First-principles data

With SevenNet-0 (machine-learned potential), we obtain for Lu2SSe2 (Immm) a volume of 26.3 Å³/atom.

With HSE06, we obtain for Cu2InAlS2Se2 (P1) (at 6 GPa) a volume of 20.0 Å³/atom.

Calculations on Ta4Al2CN (P312) with PET-OMat-S (machine-learned potential) yield a volume of 14.3 Å³/atom.

Calculations on MgMn2NP (Cmcm) with PBEsol yield a volume of 11.1 Å³/atom.

With PBEsol, we obtain for ordered CdS0.25Se0.5Te0.25 (P2/m) a volume of 22.9 Å³/atom.

Calculations on Ti2Ag (Fmmm) with EAM (force field) yield a volume of 17.9 Å³/atom.

Calculations on RuCoAg2Al6 (P3m1) ((10-10) biaxial strain, ε = -1.2%) with SevenNet-l3i5 (machine-learned potential) yield a volume of 15.9 Å³/atom.

With rev-vdW-DF2, we obtain for WNb3S7Te (Pm) ((001) biaxial strain, ε = -2.4%) a volume of 19.2 Å³/atom.